DFT results

Task: estimate the DFT-PBEsol result for K2AuSb (#63) (remark: without LO-TO splitting).
Answer: highest Γ-point phonon frequency 183 cm^-1

Q: What does GW (G0W0 from HSE06) give for BaAlSiN3 (#4)?
A: The calculated VBM–CBM gap is 4.5 eV.

Q: What does DFT (r2SCAN) give for rutile VO2 (#136) (+1.5% biaxial strain in the (110) plane, other dimensions held)?
A: The electronic DOS in a window of about ±0.2 eV centered on the Fermi energy is 0.478 states/eV per atom, the spin polarization ratio near the Fermi energy is 100 %, the largest atomic spin magnetic moment is 1.002 μ_B, the E(ε) − E(0) is 8.517 meV atom⁻¹ and the average in-plane stress (tensile positive) is 8.848 GPa.

Task: estimate the HISS result for WSTe (#156).
Answer: calculated VBM–CBM gap 0.0 eV

Q: What does r²SCAN+D3(BJ) give for rhombohedral As (-3% uniaxial strain along [11-20], other dimensions held) (remark: without LO-TO splitting)?
A: The highest Γ-point phonon frequency is 259 cm^-1.
In the lab, unstrained As (R-3m) shows a highest zone-centre phonon of 257 cm⁻¹ (A1g mode, crystalline arsenic, Raman).

Task: estimate the mBEEF result for B2NP (#115).
Answer: volume 9 Å^3/atom

Task: estimate the MACE-MPA-0 (machine-learned potential) result for BaAu3Ag2 (P6/mmm).
Answer: formation energy from the elements -0.4 eV/atom

Q: What does DFT (LDA) give for Pb2MgSSe2 (#44) (+0.75% uniaxial strain along [100])?
A: The E(ε) − E(0) is 0.308 meV atom⁻¹ and the uniaxial stress (tension positive) is 0.561 GPa.

Q: What does PBEsol on HSE06 bands with spin–orbit coupling give for AlSiCN (P3m1)?
A: The in-plane (ab) hole mobility at 300 K is 110.2 cm²/(V s), the 300 K mobility of holes in the loading direction is 110.2 cm²/(V s) and the average hole mobility perpendicular to the stress at 300 K is 66.33 cm²/(V s).

Q: What does DFT-PBEsol give for ZnGa2Se2 (#166)?
A: The mass density is 4.767 g/cm^3, the mean NN distance is 2.669 Å, the unit-cell edge length a is 3.727 Å, the lattice parameter c is 31.51 Å and the average of the 12 shortest interatomic distances from the Zn site is 3.647 Å.

Q: What does hybrid DFT (HSE06) give for Sc3NiGa3Si2 (#189)?
A: The calculated VBM–CBM gap is 0.0 eV.

Task: estimate the DFT-PBEsol result for SrZn5 (#191).
Answer: formation energy from the elements -0.2 eV/atom